First-principles data

substitutional N at the O site in low-density amorphous InGaZnO4 (ρ = 5.24 g/cm³), mean across sites
functional: DFT-r2SCAN
remark: a learned potential made the glass; not checked against measurements, and a related check on crystals missed; the RPA puts such levels lower in energy
trap depth Ec − Et (+1/−1): 0.86 eV